* SnSrF<sub>6</sub> (space group R-3): DFT (LDA) electron band mass 0.61 m₀
* Sr2AuAs (space group R-3m): DFT-HSE06 electron band mass 0.24 m₀
* SnGe<sub>3</sub>Si<sub>2</sub>N<sub>8</sub> (space group R3m): AK13 electron band mass 0.46 m₀
* AlRbBrCl<sub>5</sub> (space group P1): vdW-DF3-opt1 (remark: doubtful) electron band mass 2.61 m₀
* K<sub>2</sub>RbTeH (space group P4/mmm): DFT-PBEsol electron band mass 0.44 m₀
* BiAuCaSr (space group F-43m): DFT-r2SCAN (remark: doubtful: two programs disagree under PBEsol) electron band mass 0.14 m₀
* calcium metaborate (space group Cccm): N12 electron band mass 1.29 m₀
* AuKRbSb (space group P2<sub>1</sub>/m): DFT (LDA) electron band mass 0.27 m₀
* Zn<sub>7</sub>Se<sub>6</sub>Te (space group R3m): DFT (LDA) (remark: doubtful: the gap is so narrow that the bands may be inverted) electron band mass 0.07 m₀
* MoScN<sub>3</sub> (space group Cmcm): DFT-PBEsol electron band mass 0.69 m₀
* BaCuAgO2 (space group C2/c): DFT-PBEsol electron band mass 0.39 m₀
* NbKO<sub>2</sub> (space group R3m): DFT (LDA) (remark: doubtful) electron band mass 0.67 m₀
* Mg<sub>4</sub>STe<sub>3</sub> (space group Cm): TASK electron band mass 0.41 m₀
* Ba<sub>3</sub>PCl<sub>3</sub> (space group Pm-3m): DFT-r2SCAN electron band mass 0.45 m₀
* SrNb2O6 (space group C2/m): DFT-HSE06 electron band mass 1.09 m₀
* Al3P2As (space group C222): DFT-r2SCAN electron band mass 0.31 m₀
* InGa<sub>3</sub>AsSb<sub>2</sub>P (space group Pm): DFT-r2SCAN electron band mass 0.04 m₀
* magnesium orthogermanate (space group Imma): r2SCAN+D3(BJ) electron band mass 0.38 m₀
* RhRb<sub>3</sub>F<sub>6</sub> (space group R-3): DFT-PBEsol electron band mass 2.81 m₀
* Li<sub>2</sub>CsAsBr<sub>6</sub> (space group R-3): r2SCAN+D3(BJ) (remark: doubtful) electron band mass 0.95 m₀
* AlSc<sub>2</sub>N<sub>3</sub> (space group P2<sub>1</sub>/m): AK13 (remark: doubtful) electron band mass 0.41 m₀
* Mg<sub>3</sub>GeS<sub>4</sub> (space group I-42m): r2SCAN+rVV10 electron band mass 0.52 m₀
* Rb<sub>4</sub>Br<sub>3</sub>I (space group Cmmm): DFT-r2SCAN electron band mass 0.38 m₀
* ZnBeGe<sub>2</sub>P<sub>2</sub>As<sub>2</sub> (space group P1): TPSS (remark: doubtful) electron band mass 0.40 m₀
* Cd<sub>2</sub>Mg<sub>2</sub>TeS<sub>3</sub> (space group Pm): DFT-HSE06 electron band mass 0.21 m₀
* AlGa<sub>2</sub>In<sub>2</sub>P<sub>5</sub> (space group Imm2): DFT (LDA) electron band mass 0.11 m₀
* RaTe<sub>2</sub> (space group C2/c): mTASK electron band mass 0.16 m₀
* BiSbS<sub>2</sub>O<sub>6</sub>F<sub>2</sub> (space group Pm): DFT-r2SCAN electron band mass 0.93 m₀
* CoMg<sub>2</sub>Sr<sub>3</sub>O<sub>6</sub> (space group C2): DFT-PBEsol (remark: doubtful: the gap is so narrow that the bands may be inverted) electron band mass 0.80 m₀
* PbTl<sub>2</sub>HgCl<sub>4</sub> (space group C2/m): DFT (LDA) electron band mass 0.31 m₀
* Ca<sub>2</sub>BaS<sub>3</sub> (space group P-3m1): DFT-HSE06 electron band mass 0.43 m₀
* PbRaSeO<sub>6</sub> (space group P312): DFT-r2SCAN electron band mass 0.40 m₀